Calculated properties

We ran HSE06 on Hf5TiS6 (P-62m) (+1% biaxial strain in the (0001) plane) and found that its calculated band-gap energy is 0.00 eV.